Q: What does rev-vdW-DF2//r2SCAN+rVV10 give for the reaction O-H* + Hf(NMe2)4 → O-Hf(NMe2)3* + HNMe2 (Hf(NMe2)4 = tetrakis(dimethylamido)hafnium) at a full inhibitor layer of phenylphosphonic acid (bound by PhPO3H2 + OH* → PC6H5O3* + H* + H2O; 3.3 per nm²), less one molecule per cell, on amorphous HfO₂ film surface with an areal OH density of 6.7/nm² (1.19 nm² surface unit cell) (remark: not checked against measurements; one patch of a glass that a learned potential made)?
A: The transition-state energy (relative to the separated reactants) is -0.15 eV, the activation barrier (from the adsorbed state) is 0.70 eV, the shift of the transition-state energy by the inhibitor (inhibited less uninhibited surface, each at its best site) is 1.52 eV, the reaction energy (from the separated reactants to the adsorbed products) is -0.98 eV and the reaction energy (from the separated reactants to the separated products) is -2.06 eV.

Task: estimate the r2SCAN+rVV10 result for the reaction Ru(EtCp)(dmpd) → C14H19Ru* + H* (by C-H scission; Ru(EtCp)(dmpd) = (2,4-dimethylpentadienyl)(ethylcyclopentadienyl)ruthenium) at a full inhibitor layer of aniline (bound by aniline → C6H6N* + ½ H2; 5.4 per nm²), less one molecule per cell, on clean (111) facet of Cu (1.48 nm² surface unit cell) (remark: not checked against measurements; a structure isn't fully relaxed; a surface atom is drawn up, over an unknown barrier; from a constrained structure, not a true saddle).
Answer: transition-state energy (relative to the separated reactants) 2.80 eV, activation barrier (from the adsorbed state) 3.41 eV and shift of the transition-state energy by the inhibitor (inhibited less uninhibited surface, each at its best site) 2.88 eV

Task: estimate the optB88-vdW//r2SCAN+rVV10 result for the reaction HfCp(NMe2)3 → C11H22HfN3* + H* (by C-H scission; HfCp(NMe2)3 = (cyclopentadienyl)tris(dimethylamido)hafnium) at a full inhibitor layer of butyltrihydroxysilane (bound by Si(nBu)(OH)3 → SiC4H11O3* + ½ H2; 5.1 per nm²), less one molecule per cell, on bare Ru(0001) (1.57 nm² cell) (remark: not checked against measurements; a higher saddle may lie on the way; an unconfirmed saddle; the reference layer relaxed to a lower form).
Answer: transition-state energy (relative to the separated reactants) 1.97 eV, activation barrier (from the adsorbed state) 2.91 eV and shift of the transition-state energy by the inhibitor (inhibited less uninhibited surface, each at its best site) 4.14 eV

Q: What does rev-vdW-DF2//r2SCAN+rVV10 give for the reaction O-[C3H9Si]* + HfCl4 → O-HfCl3* + [C3H9Si]Cl at a full inhibitor layer of (dimethylamino)trimethylsilane (bound by SiMe3(NMe2) + H* → SiC3H9* + C2H7N; 2.8 per nm²), less one molecule per cell, on wurtzite CoO(0001) with 5.7 bridging OH per nm² (a model of cobalt's native oxide) (1.40 nm² cell) (remark: not checked against measurements; a higher saddle may lie on the way; from a constrained structure, not a true saddle; this method nearly closes the oxide's gap)?
A: The transition-state energy (relative to the separated reactants) is -0.85 eV and the activation barrier (from the adsorbed state) is 2.12 eV.

Q: What does rev-vdW-DF2//r2SCAN+rVV10 give for the reaction [C5H14NSi]* + ZrCp(NMe2)3 → NMe2* + [C5H14NSi]Zr(C5H5)(NMe2)2* (ZrCp(NMe2)3 = (cyclopentadienyl)tris(dimethylamido)zirconium) at a full inhibitor layer of (dimethylamino)trimethylsilane (bound by SiMe3(NMe2) → SiC5H14N* + ½ H2; 2.0 per nm²) on clean (110) facet of W (1.48 nm² surface unit cell) (remark: not checked against measurements; from a constrained structure, not a true saddle)?
A: The transition-state energy (relative to the separated reactants) is 2.52 eV and the activation barrier (from the adsorbed state) is 3.19 eV.

Task: estimate the optB88-vdW//r2SCAN+rVV10 result for the reaction Ru(tmm)(CO)3 → C7H5O3Ru* + H* (by C-H scission; Ru(tmm)(CO)3 = tricarbonyl(trimethylenemethane)ruthenium) at a full inhibitor layer of aniline (bound by aniline → C6H6N* + ½ H2; 3.0 per nm²) on clean (111) facet of Rh (0.99 nm² surface unit cell) (remark: not checked against measurements; its electronic state is in doubt; r2SCAN+rVV10's magnetism here may be an artefact).
Answer: transition-state energy (relative to the separated reactants) 1.23 eV, activation barrier (from the adsorbed state) 2.15 eV, shift of the transition-state energy by the inhibitor (inhibited less uninhibited surface, each at its best site) 3.89 eV and reaction energy (from the separated reactants to the adsorbed products) 0.88 eV

Task: estimate the optB88-vdW//r2SCAN+rVV10 result for the reaction Mo(CO)6 → Mo(CO)6* (between the inhibitors) at a full inhibitor layer of iodoethane (bound by EtI → C2H5* + I*; 2.6 per nm²), less one molecule per cell, on clean (110) facet of Mo (1.54 nm² surface unit cell) (remark: not checked against measurements; the inhibitors move aside, over an unknown barrier; the top is only an upper limit; the top may be a constrained point on the way into the layer).
Answer: transition-state energy (relative to the separated reactants) -1.16 eV

Q: What does ωB97M-V//r2SCAN+rVV10 give for the reaction Ru(tmm)(CO)3 → Ru(tmm)(CO)2* + CO (Ru(tmm)(CO)3 = tricarbonyl(trimethylenemethane)ruthenium) at a full inhibitor layer of (dimethylamino)dimethyl(octyl)silane (bound by SiMe2(nOct)(NMe2) + H* → SiC10H23* + C2H7N; 2.8 per nm²) on amorphous SiO2 with 4.1 OH per nm² (1.45 nm² cell) (remark: not checked against measurements; from a constrained structure, not a true saddle; one patch of a glass that a learned potential made; the slab has a lower form)?
A: The transition-state energy (relative to the separated reactants) is 3.03 eV, the activation barrier (from the adsorbed state) is 3.90 eV and the shift of the transition-state energy by the inhibitor (inhibited less uninhibited surface, each at its best site) is 2.19 eV.

Q: What does optB88-vdW//r2SCAN+rVV10 give for the reaction N-H* + Ru(EtCp)2 → N-Ru(EtCp)* + EtCpH (Ru(EtCp)2 = bis(ethylcyclopentadienyl)ruthenium) at a full inhibitor layer of (3-aminopropyl)triethoxysilane (bound by APTES → SiC9H22NO3* + H*; 1.7 per nm²), less one molecule per cell, on a-Si₃N₄ with 4.3 NH₂/nm² and 4.3 NH/nm² (1.16 nm² surface unit cell) (remark: not checked against measurements; an unconfirmed saddle; its edge-sharing tetrahedra may be unusually reactive; one patch of a glass that a learned potential made; the slab has a lower form)?
A: The transition-state energy (relative to the separated reactants) is 0.97 eV, the activation barrier (from the adsorbed state) is 2.48 eV and the shift of the transition-state energy by the inhibitor (inhibited less uninhibited surface, each at its best site) is -0.32 eV.

Task: estimate the r2SCAN+rVV10 result for the reaction Ru(acac)2(CO)2 → RuC12H14O6* (in which its C bonds to the surface's O; Ru(acac)2(CO)2 = bis(acetylacetonato)dicarbonylruthenium) on monoclinic ZrO₂(1̄11), hydroxylated (4.5 bridging OH per nm²) (1.33 nm² surface unit cell) (remark: this method missed its lab check on barriers; the saddle may be that of another motion).
Answer: transition-state energy (relative to the separated reactants) 0.61 eV

Q: What does HSE06-D3(BJ)//r2SCAN+rVV10 give for the reaction [C2H5O]* + MoCl5 → Cl* + [C2H5O]MoCl4 at a full inhibitor layer of ethanol (bound by EtOH + OH* → C2H5O* + H2O; 3.4 per nm²), less one molecule per cell, on amorphous WO3 with 4.1 OH per nm² (a model of tungsten's native oxide) (1.46 nm² cell) (remark: not checked against measurements; a higher saddle may lie on the way; a lower path may exist; an unconfirmed saddle; one patch of a glass that a learned potential made)?
A: The transition-state energy (relative to the separated reactants) is 1.00 eV and the activation barrier (from the adsorbed state) is 2.14 eV.

Q: What does rev-vdW-DF2//r2SCAN+rVV10 give for the reaction O-H* + MoO2(acac)2 → O-MoO2(acac)* + Hacac (MoO2(acac)2 = bis(acetylacetonato)dioxomolybdenum) at a full inhibitor layer of acetylacetone (enol) (bound by Hacac + OH* → C5H7O2* + H2O; 3.6 per nm²), less one molecule per cell, on amorphous Al₂O₃ film surface with an areal OH density of 7.2/nm² (1.11 nm² surface unit cell) (remark: not checked against measurements; one patch of a glass that a learned potential made; the inhibitors move aside, over an unknown barrier; the slab has a lower form; the top may be a constrained point on the way into the layer)?
A: The transition-state energy (relative to the separated reactants) is 0.34 eV.

Task: estimate the rev-vdW-DF2//r2SCAN+rVV10 result for the reaction Si-H* + MoOCl4 → Si-Cl* + MoHOCl3 on NH₂- and H-passivated Si(100)-(2×1) with one of each on every dimer and the NH₂ groups lined up on a single side of the row (1.18 nm² surface unit cell) (remark: r2SCAN+rVV10 missed its lab check on barriers).
Answer: transition-state energy (relative to the separated reactants) -0.47 eV

Q: What does r2SCAN+rVV10 give for the reaction [C5H4N]H* + HfCl4 → [C5H4N]HfCl3* + HCl at a full inhibitor layer of pyridine (bound by pyridine → C5H4N* + H*; 2.0 per nm²) on amorphous MoO₃ slab with a surface OH density of 4.1 per nm², modeling the native oxide on molybdenum (1.46 nm² surface unit cell) (remark: not checked against measurements; from a constrained structure, not a true saddle; one patch of a glass that a learned potential made)?
A: The transition-state energy (relative to the separated reactants) is 0.31 eV.

Q: What does r2SCAN+rVV10 give for the reaction Mo(CO)6 → Mo(CO)5* + CO* at a full inhibitor layer of ethanethiol (bound by EtSH → C2H5S* + ½ H2; 5.0 per nm²) on bare TiN(100) (1.78 nm² cell) (remark: not checked against measurements)?
A: The transition-state energy (relative to the separated reactants) is 1.79 eV, the shift of the transition-state energy by the inhibitor (inhibited less uninhibited surface, each at its best site) is 2.87 eV and the reaction energy (from the separated reactants to the adsorbed products) is 0.53 eV.

Q: What does RPBE//r2SCAN+rVV10 give for the reaction Hf(NMe2)4 → Hf(NMe2)3* + NMe2* (Hf(NMe2)4 = tetrakis(dimethylamido)hafnium) on bare TaN(100) (cubic, distorted) (1.54 nm² surface unit cell) (remark: r2SCAN+rVV10 missed its lab check on barriers; a structure isn't fully relaxed; its electronic state is in doubt; the ideal slab's distortion is peculiar to this cell)?
A: The transition-state energy (relative to the separated reactants) is 0.49 eV.

Task: estimate the r2SCAN+rVV10 result for the reaction [C4H9S]* + HfCl4 → Cl* + [C4H9S]HfCl3 at a full inhibitor layer of butanethiol (bound by BuSH + OH* → C4H9S* + H2O; 5.8 per nm²), less one molecule per cell, on hydroxylated (0001) surface of hexagonal La₂O₃ with 10.0 OH groups per nm² (1.20 nm² surface unit cell) (remark: not checked against measurements; from a constrained structure, not a true saddle; other bonds change too; the slab has a lower form; the surface has many forms, and lower ones may exist; the true top may be higher).
Answer: transition-state energy (relative to the separated reactants) 0.26 eV and activation barrier (from the adsorbed state) 0.82 eV

Task: estimate the optB88-vdW//r2SCAN+rVV10 result for the reaction O-H* + HfCl4 → O-HfCl3* + HCl at a full inhibitor layer of butanethiol (bound by BuSH + OH* → C4H9S* + H2O; 5.5 per nm²), less one molecule per cell, on hydroxylated wurtzite ZnO(0001), with 5.6 bridging OH per nm² (1.44 nm² cell) (remark: not checked against measurements; from a constrained structure, not a true saddle; the polar slab has an unscreened field; the top may be a constrained point on the way into the layer).
Answer: transition-state energy (relative to the separated reactants) -0.15 eV and shift of the transition-state energy by the inhibitor (inhibited less uninhibited surface, each at its best site) 2.45 eV

Task: estimate the HSE06-D3(BJ)//r2SCAN+rVV10 result for the reaction Ru(cymene)(chd·H)* + H2 → Ru(chd·H)(H2)* + cymene (with the co-reactant's H-H bond parted) on AlN(0001), with NH2 on three in four of the top Al atoms and NH3 on the rest, carrying the product of N-H* + Ru(cymene)(chd) → N-Ru(cymene)(chd·H)* (1.00 nm² cell) (remark: not checked against measurements; a lower path may exist; crowded by its periodic images; the ligand could probably leave far faster unaided; the polar slab has an unscreened field; the precursor's own reaction is doubtful; the reference surface relaxed to a lower form).
Answer: transition-state energy (relative to the separated reactants) -0.10 eV

Q: What does optB88-vdW//r2SCAN+rVV10 give for the reaction Hf(NMe2)4 → Hf(NMe2)3* + NMe2* (Hf(NMe2)4 = tetrakis(dimethylamido)hafnium) at a full inhibitor layer of pyridine (bound by pyridine → C5H4N* + ½ H2; 4.2 per nm²), less one molecule per cell, on clean (111) facet of Pt (1.67 nm² surface unit cell) (remark: not checked against measurements; from a constrained structure, not a true saddle)?
A: The transition-state energy (relative to the separated reactants) is 1.52 eV, the activation barrier (from the adsorbed state) is 2.59 eV and the shift of the transition-state energy by the inhibitor (inhibited less uninhibited surface, each at its best site) is 4.18 eV.